Simulation summary

formula  space group  system  functional  remark  result
TiCl₄ adsorbed on bare bixbyite-structured Y₂O₃(111)  -  coverage 0.52 per nm², reacted: split into TiCl3 (on O) and Cl (on Y), 1 Ti-Cl bond opened  HSE06-D3//r2SCAN+rVV10  not checked against measurements; other products may be lower  energy of reactive adsorption from the gas phase, negative for exothermic adsorption -4.18 eV
amorphous InGaZnO4 (cooled at 3 K/ps)  -  O atom (bonded to 1 In, 1 Ga and 1 Zn at 1.78 to 2.11 Å), defect-free, quenched sample 8  LAK on r2SCAN geometries  such values missed their lab check; a learned potential made the glass  ¹⁷O quadrupole coupling constant (C_Q) -4.42 MHz
gas-phase reaction Si(CH3)3(OH) → Si(CH2)(CH3)2 + H2O  -  -  optB88-vdW//PBE0-D3(BJ)  the same calculation in ωB97M-V missed its lab check on main-group barriers; the saddle lies below the separated products  enthalpy of activation at 298 K for a single step 285.3 kJ mol⁻¹
amorphous In-Ga-Zn-O (In:Ga:Zn = 5:1:6)  -  O atom (bonded to 3 In and 1 Zn; 2.68 Å from the defect) at an O vacancy holding two H (charge +2; as one H on metal and a hydroxyl; the missing O was bonded to 1 In and 3 Zn; nearest metals Zn at 1.8 Å, In at 2.0 Å, Zn at 2.4 Å, Zn at 2.4 Å and In at 3.6 Å)  LAK on r2SCAN geometries  such values missed their lab check; a learned potential made the glass; includes a lasting rearrangement of the glass  ¹⁷O quadrupole coupling constant (C_Q) -1.51 MHz
IrCl₂ → IrCl + Cl (gas phase)  -  -  CCSD(T)//ωB97X-D3(BJ)  not checked against measurements  ΔE_diss(0 K) 3.96 eV
β-silicon nitride  -  phosphorus on the silicon site, net spin moment: 1 μB for charge 0, 0 μB for charge -1, metastable defect configuration for charge 0  r2SCAN  one charge is never the lowest (negative U); it has rearranged away from the named sites; one vibration describes it poorly; such barriers missed their lab check, and real ones can be far lower  classical electron-capture energy barrier from the crossing of the configuration-coordinate curves, initial charge 0 0.03 eV; Marcus-theory energy barrier to electron capture, initial charge 0 0.00 eV; classical hole-capture energy barrier from the crossing of the configuration-coordinate curves, initial charge -1 0.29 eV; Marcus hole-capture barrier, q = -1 0.01 eV
La₃MgBi₅  P6₃/mcm, hexagonal  r2SCAN-optimized geometry  r2SCAN  without dispersion, so weakly bound layers or chains may lie too far apart  Sharvin conductance per unit area through the (0001) plane 0.280 ×10¹⁵ S/m²; Sharvin conductance per unit area through the (101̄0) plane 0.203 ×10¹⁵ S/m²; Sharvin conductance per unit area through the (112̄0) plane 0.206 ×10¹⁵ S/m²; Sharvin conductance per unit area through the (101̄1) plane 0.272 ×10¹⁵ S/m²
hydroxylated monoclinic HfO₂(1̄11) surface with terminal and bridging OH densities of 2.3 and 2.3 nm⁻², respectively  -  reaction O-H* + Ir(acac)3 → O-Ir(acac)2* + Hacac (first ligand exchange), A = 1.31 nm² per surface cell  r2SCAN+rVV10  this method missed its lab check on barriers; a structure isn't fully relaxed; crowded by its periodic images  saddle-point energy relative to the separated reactants 0.37 eV
the gas-phase dissociative electron attachment e⁻ + TiCl3(NH3) → TiCl3⁻ + NH3  -  -  ωB97M-V//ωB97X-D3(BJ)  not checked against measurements  thermodynamic energy threshold E_thr at 0 K -0.89 eV
amorphous In-Ga-Zn-O (In:Ga:Zn = 2:1:1)  -  no defects introduced  HSE06 ΔSCF on r2SCAN geometries  such values missed their lab check; a learned potential made the glass  change in the mean binding-energy difference O 1s less In 3d (relative to crystalline In2O3, highest of 7 quenched samples) 0.07 eV; 1 × standard deviation of the change in the average binding-energy difference, O 1s minus In 3d, over 7 melt-quenched models 0.04 eV; change in the mean binding-energy difference O 1s less Zn 2p (relative to crystalline ZnO, mean over 7 quenched samples) -0.40 eV; change in the mean binding-energy difference O 1s less Zn 2p (relative to crystalline ZnO, lowest of 7 quenched samples) -0.49 eV; change in the mean binding-energy difference O 1s less Zn 2p (relative to crystalline ZnO, highest of 7 quenched samples) -0.21 eV; 1 × standard deviation of the change in the average binding-energy difference, O 1s minus Zn 2p, over 7 melt-quenched models 0.09 eV
Pb-substituted anatase TiO₂ with 1 Pb on the Ti sublattice and 1 vacancy on the O sublattice per 16 f.u.  -  minimum-energy configuration among those sampled, fully optimized, Pm symmetry, axes as in undistorted anatase, ordered a ≤ b  r2SCAN+rVV10  not checked against measurements; the cell is polar, so this may be a frozen ferroelectric's response; includes local shifts around the defects  ionic polarisation (point-charge model, formal valences) 10.6 μC/cm2
Hf-site Nb in free-standing 1T-HfSe₂ single layer  -  -  rev-vdW-DF2  depends on the cell's size; such values missed their lab check  (-/2-) double acceptor level above the valence band 0.87 eV; (-/2-) double acceptor level below the conduction band -0.30 eV; ε(-1/-2) vs. vacuum -4.82 eV
gas-phase oxidative addition Rh(MeCp) + H2 → RhH2(MeCp)  -  -  CCSD(T)//ωB97X-D3(BJ)  the same calculation in ωB97M-V missed its lab check on transition metals' reaction enthalpies  298 K reaction enthalpy -141.6 kJ mol⁻¹
isolated Ta atom on a suspended pristine InSe monolayer  -  -  RPBE on r2SCAN+rVV10 geometries  not checked against measurements; the atom pulls one of the sheet's from its place  activation energy for penetration of the sheet from the site where it lands 1.31 eV
methyl alcohol adsorbed on a bare (111)-oriented Cu₂O substrate  -  non-dissociative adsorption, θ = 0.81 nm⁻²  r2SCAN+rVV10  -  shortest adsorbate–surface O–Cu distance 1.92 Å; r_min(H···O), hydrogen bond O–H···O with adsorbate as H donor 1.89 Å; largest-magnitude change in C-O bond length on adsorption (signed) 0.026 Å; largest-magnitude change in O-H bond length on adsorption (signed) 0.025 Å; largest-magnitude change in C-H bond length on adsorption (signed) -0.005 Å
reaction Ru(chd)(CO)3* + O* → Ru(cyclo[CH2CHCHCHCHCH])(CO)3* + OH* on Ru(10-11)  -  chd: 1,3-cyclohexadiene  optB88-vdW//rev-vdW-DF2  this method puts whole depositions too far uphill  ΔrE for separately adsorbed species 0.10 eV
low-cristobalite SiO₂(101) with 4.9 single silanol groups per square nanometre  -  reaction O-H* + CoCp2 → O-Co(C5H5)* + CpH (first ligand exchange), A = 1.63 nm² per surface cell  r2SCAN+rVV10  -  net charge of the reacting O atom from Bader analysis of the transition state -1.45 e; net charge of the reacting H atom from Bader analysis of the transition state 0.47 e; net charge of the reacting Co atom from Bader analysis of the transition state 0.91 e
Si(111) capped by a monolayer of F, one on each topmost Si  -  etch step (*Si)3Si• + IF5(g) → (*Si)3SiF + IF4(g) (the dangling bond taking F from IF5), surface area of 1.15 nm² per cell  rev-vdW-DF2//r2SCAN+rVV10  not checked against measurements  E_ads of the reactant prior to reaction (more negative = stronger binding) -0.32 eV; overall reaction energy, separated reactants to separated products -1.89 eV; ΔE_rxn (separated reactants → adsorbed products, before desorption) -1.71 eV; energy to desorb the gaseous product -0.17 eV
Si–Si bond cleavage by water in the Si cluster model SiH₂(OH)-SiH₂F in the aqueous phase  -  neat H₂O, associative path, 3 added explicit H₂O  PBE0-D3(BJ)/SMD//B3LYP-D4  this method missed its lab check  ΔGRC relative to isolated reactants (T = 25 °C) 13.0 kJ mol⁻¹; ΔG‡(TS1) relative to separated reactants (Si–O formation + 2 H transfers, 25 °C) 65.3 kJ mol⁻¹; ΔGIM relative to the sum of the isolated reactants (adduct intermediate, T = 25 °C) 60.1 kJ mol⁻¹; ΔG(TS2) vs. separated reactants (Si–Si cleavage, 2 H transfers, 25 °C) 100.6 kJ mol⁻¹; free energy of the product complex with respect to the isolated reactants at 25 °C -85.9 kJ mol⁻¹
capacitor at V = 0 (film: wurtzite Al₀.₆₇Sc₀.₃₃N (0001), both electrodes: TiN (111) with N termination)  -  8 cation layers thick, ordered alloy with minority cations in zigzag chains, rock-salt TiN strained to match the film, abrupt interfaces, single domain  r2SCAN+rVV10  not checked against measurements; the electrode is strained by up to 5.6%  out-of-plane electric field in the film (negative when opposite to the polarization) 0.1 MV/cm
oxygen vacancy near the a-HfO₂/a-In₃GaZn₂O₈ interface  -  at a depth of 2.0 Å in amorphous HfO₂ from interface 1, with 2 Hf and 1 Zn nearest neighbors  HISS  one site in one model; not converged with the cell's size; a lower structure may be missing; the same calculation in HSE06 missed its lab check  Et − Ev (+2/0), a-In₃GaZn₂O₈ 3.19 eV
IrSi (iridium monosilicide)  Pnma, orthorhombic  (101) slab, outer planes as cut: Si/Si/Si/Si at depths of 0.0/0.5/1.5/2.1 Å, axes: 5.6 × 3.3 × 6.3 Å  r2SCAN+rVV10//rev-vdW-DF2  not checked against measurements; the surface reconstructs far from this termination  E_surf (at mid-range chemical potentials) 3.41 J/m2
vacancy-compensated Gd-doped Pca2₁ Hf₀.₅Zr₀.₅O₂, Gd on 6.25% of cation sites and vacancies on 1.56% of O sites  -  (111)-oriented film at 0% epitaxial strain, biaxial, one Hf₁₅Zr₁₅Gd₂O₆₃ special quasirandom structure, uniform switching in which polar layers become spacers and vice versa  PBEsol  not checked against measurements  energy barrier for polarization reversal 45.6 meV per formula unit; energy difference between the reversed and initial states at fixed dopant positions 18.2 meV per formula unit; Psp (half the switching charge along c) 48.8 μC/cm2
ZrO₂ in the polar orthorhombic Pca2_1 structure doped with Ge at 6.25% of cation sites and containing uncompensated O vacancies at 3.12% of O sites  -  fully relaxed, single Zr₃₀Ge₂O₆₂ SQS  r2SCAN+rVV10  not checked against measurements  lattice parameter a 5.287 Å; b-axis lattice parameter 5.049 Å; lattice constant c 5.109 Å